Simulation summary

[PBE0] triclinic C₁₆H₄Cl₄N₄ (P1̄), +1% biaxial strain in the (001) plane: theoretical bandgap energy = 2.98 eV
[r2SCAN+rVV10+SOC] rhombohedral C₄Cl₃CoO₄Ge (R3), on the lattice of C4Cl3CoO4Si: theoretical bandgap energy = 3.26 eV
[hybrid DFT (HSE06)] In3Al2Sb3As2 (Cm), -1% biaxial strain in the (001) plane: lattice constant a = 14.41 Å, cell parameter along the b axis = 4.342 Å, c-axis lattice parameter = 10.70 Å, density = 5.164 g/cm3, mean NN distance = 2.578 Å, minimum distance from In to its nearest neighbors = 2.633 Å
[DFT (r2SCAN)] trigonal InAlW₂O₈ (P3̄m1) (remark: doubtful: two programs disagree under PBEsol): extinction coefficient k at 193 nm = 1.234